formula, symmetry, functional, remark, average electron effective mass [m_0]
CsMgAgTe₂ (cesium magnesium silver telluride), Cmme, r2SCAN+D3(BJ), -, 0.35
ordered Ge₀.₁Si₀.₉, Imm2, PBEsol, doubtful, 0.27